Calculated properties

| formula | system | method | remark | result |
|---|---|---|---|---|
| substitutional S replacing the dangling-bond N of the Ga3 back-bonded site near a SiO2–polar Al0.25Ga0.75N interface | distance from interface 2 1.1 Å, within Al0.25Ga0.75N, (000-1) N-face in contact with SiO2 | hybrid DFT (HSE06) | one site in one model; the defect moves or rebonds away from this site; this method missed its lab check | trap energy E_T − E_V for the +2/0 transition, with respect to the Al0.25Ga0.75N valence band 1.22 eV |
| Ga replacing Si near the interface of Si3N4 on the polar Al0.25Ga0.75N surfaces | Al0.25Ga0.75N(0001) metal face/a-Si3N4 interface 1, 4.0 Å into the Si3N4, at a site bonded to 4 N | DFT (r2SCAN) | one site in one model; one charge is only metastable; the glass itself may hold the carrier; its rebonding leaves an atom further out short of a bond; involves a charge at which the stack's own anions bond to each other; the same calculation in HSE06 missed its lab check | trap energy E_T − E_V for the +1/-1 transition, with respect to the Al0.25Ga0.75N valence band 0.38 eV |
| an Al vacancy near the interface of Al2O3 on Al0.25Ga0.75N(0001) | 3.4 Å into the Al0.25Ga0.75N from interface 1, the Ga face, (0001), of Al0.25Ga0.75N against Al2O3, at a site bonded to 4 N | hybrid DFT (HSE06) | one site in one model; the defect moves or rebonds away from this site; this method missed its lab check | trap energy E_T − E_V for the +4/+3 transition, with respect to the Al0.25Ga0.75N valence band 0.28 eV; E_CBM(Al0.25Ga0.75N) − ε(+4/+3) 3.43 eV; (+4/+3) charge transition level above the a-Al2O3 VBM 0.50 eV; depth of the (+4/+3) defect level below the conduction band edge of amorphous Al2O3 4.94 eV |